aluminum fluoride [Pm3̄m], -1% biaxial strain in the (001) plane by LDA (remark: doubtful) => hole effective mass mh* harmonically averaged over directions 2.136 mₑ
SnGe₃Si₂N₈ [Pm], +1% biaxial strain in the (001) plane by PBE+D3(BJ) => hole effective mass mh* harmonically averaged over directions 2.051 mₑ, strain energy per atom 1.981 meV per atom, mean in-plane stress σ∥ (positive = tensile) 2.540 GPa
SnC₇ [P4̄3m] by PBE => hole effective mass mh* harmonically averaged over directions 0.371 mₑ, Hill-averaged shear modulus GH 193.3 GPa, Young's modulus (Voigt–Reuss–Hill average) 466.4 GPa, elastic modulus C11 501.6 GPa, elastic modulus C12 146.0 GPa
hafnium titanate [I4̄m2], +2.4% biaxial strain in the (001) plane by LDA => hole effective mass mh* harmonically averaged over directions 2.134 mₑ
Ba2TiPbO6 [Fm-3m] by PBE => hole effective mass mh* harmonically averaged over directions 1.163 mₑ
LaScTaNbO₈ [P2] by MS2 (remark: doubtful) => hole effective mass mh* harmonically averaged over directions 2.164 mₑ
ScAlN2 [P3m1] by PBE => hole effective mass mh* harmonically averaged over directions 4.657 mₑ
InGaS2 [P-6m2] by rSCAN => hole effective mass mh* harmonically averaged over directions 0.400 mₑ
W₃MoO₁₂ [I4mm] by PBEsol (remark: doubtful) => hole effective mass mh* harmonically averaged over directions 1.646 mₑ
Cu₂AlGaO₄ [P3̄m1] by TPSS (remark: doubtful) => hole effective mass mh* harmonically averaged over directions 3.391 mₑ
Si5GeN8 [Cc], -2.4% uniaxial strain along [100] by GFN1-xTB (tight binding) (remark: doubtful) => hole effective mass mh* harmonically averaged over directions 2.375 mₑ
Ga2TeSe [R3m] by rSCAN => hole effective mass mh* harmonically averaged over directions 0.296 mₑ
Sn₂SSe₃ [C2/m], +2% biaxial strain in the (100) plane, other dimensions held by PBEsol+D3 (remark: doubtful) => hole effective mass mh* harmonically averaged over directions 0.499 mₑ
GaAlPAs [Pmm2], -1.6% uniaxial strain along [010] by WC => hole effective mass mh* harmonically averaged over directions 0.210 mₑ
Ti3GeO8 [Pm] by PBEsol (remark: doubtful) => hole effective mass mh* harmonically averaged over directions 3.462 mₑ
W₃MoS₄Se₄ [Cm], -0.8% biaxial strain in the (100) plane by GFN1-xTB (tight binding) => hole effective mass mh* harmonically averaged over directions 0.831 mₑ, strain energy per atom 1.537 meV per atom, mean in-plane stress σ∥ (positive = tensile) -1.721 GPa
cubic barium titanate [Pm3̄m] by LDA (remark: doubtful) => hole effective mass mh* harmonically averaged over directions 1.180 mₑ
wurtzite aluminum nitride, +1% uniaxial strain along [0001] by mBJ => hole effective mass mh* harmonically averaged over directions 0.792 mₑ
Ba2CdGe2O7 [P-421m], on the lattice of Ba2ZnGe2O7 by AM05 => hole effective mass mh* harmonically averaged over directions 1.633 mₑ
rock salt magnesium sulfide [Fm3̄m], +1% biaxial strain in the (001) plane by LDA => hole effective mass mh* harmonically averaged over directions 0.481 mₑ, strain energy per atom 1.864 meV per atom, mean in-plane stress σ∥ (positive = tensile) 1.741 GPa
Si₂COS [Cc], -2.4% uniaxial strain along [010] by WC => hole effective mass mh* harmonically averaged over directions 1.152 mₑ
RbLaS₂ [R3̄m], -1.6% uniaxial strain along [0001] by PBEsol (remark: doubtful) => hole effective mass mh* harmonically averaged over directions 0.737 mₑ
MgZrTiO₅ [Amm2], +4.5% shear strain between [100] and [010] by LDA => hole effective mass mh* harmonically averaged over directions 2.981 mₑ
SnSi₇C₈ [R3m], +1% uniaxial strain along [11-20] by PBE => hole effective mass mh* harmonically averaged over directions 0.614 mₑ, strain energy per atom 1.386 meV per atom, applied uniaxial stress (σ > 0 for tension) 3.936 GPa
alpha-germanium nitride, +1.2% uniaxial strain along [0001] by LDA => hole effective mass mh* harmonically averaged over directions 1.437 mₑ
Li7BiO6 [R3] by r²SCAN+SOC (remark: doubtful) => hole effective mass mh* harmonically averaged over directions 3.429 mₑ
Al₂NP [P6̄m2] by PBE+D3 => hole effective mass mh* harmonically averaged over directions 1.277 mₑ
3R-MoSSe, -2% uniaxial strain along [11-20] by PBE+D3(BJ) => hole effective mass mh* harmonically averaged over directions 0.813 mₑ, strain energy per atom 4.852 meV per atom, applied uniaxial stress (σ > 0 for tension) -4.209 GPa
cubic SrSnO3 [Pm-3m] by r2SCAN (remark: doubtful) => hole effective mass mh* harmonically averaged over directions 1.029 mₑ
Ge₂SiN₄ [I4̄2d], +1% biaxial strain in the (001) plane by LDA (remark: doubtful) => hole effective mass mh* harmonically averaged over directions 1.426 mₑ
Pb₃Zr₂TiO₉ [Amm2] by PBE => hole effective mass mh* harmonically averaged over directions 0.599 mₑ
lanthanum dititanate [Cmc2₁], +1.2% shear strain between [010] and [100] by LDA (remark: doubtful) => hole effective mass mh* harmonically averaged over directions 3.886 mₑ